Simulation summary

formula; case; functional; remark; Ir 4f7/2 binding energy (referenced to the Fermi level, calibrated to one measured line) [eV]; E_B(Ir 4f7/2) − E_B(substrate Ir 4f7/2) [eV]; Ir 4f7/2 XPS shift due to initial-state effects, measured from the substrate's own peak [eV]; final-state contribution to the Ir 4f7/2 core-level shift relative to the substrate peak [eV]
bare Ir(111); "surface Ir atom (bonded to H and 9 Ir, and to Al of the adsorbate; 0.1 Å above the adsorbate-free surface's top heavy atom; one of 3 alike) beside reacted AlH3(NMe3) (split into C3H9AlN (on Ir) and 3 × H (on Ir)), coverage 0.98 per nm²"; r2SCAN ΔSCF on r2SCAN+rVV10 geometries; "its lab check passed, but had no case like this; other products may be lower"; 60.72; -0.09; -0.32; 0.23